{"compound": "OH-terminated amorphous HfO₂ (6.7 groups/nm²) bearing Ru(dmbd)(CO)₂* formed from Ru(dmbd)(CO)₃ by CO elimination", "system": "reaction Ru(dmbd)(CO)2* + H2 → Ru(dmbd)(CO)(H2)* + CO, 1.19 nm² cell, gas at 10 Pa", "method": "transition-state theory on ωB97M-V//r2SCAN+rVV10", "remark": "not checked against measurements; a higher saddle may lie on the way; one patch of a glass that a learned potential made; the ligand could probably leave far faster unaided; the precursor's own reaction is doubtful; the saddle covers only part of the step; with estimated vibrations", "log10(k/s⁻¹) from the adsorbed state at 250 °C": 1.3}
{"compound": "Cu", "system": "titanium–vacancy pair moving on the copper sublattice, path: the lowest for long-range travel", "method": "DFT-PBEsol", "remark": "a rival form or path lies close; this method missed its lab check", "migration volume ΔVm = ∂Em/∂P [Å^3]": 1.8, "rate of change of the diffusion barrier with equibiaxial tensile strain in the (111) plane, lowest value over orientations [meV/%]": -30, "highest slope of migration energy vs. tensile biaxial strain in the (111) plane among hop orientations [meV/%]": -19, "lowest (signed) strain coefficient of the migration energy among orientations, under uniaxial tension along [100] [meV/%]": -67, "maximum strain derivative of the migration barrier over orientations, uniaxial stress along [100] (tensile strain positive) [meV/%]": 41}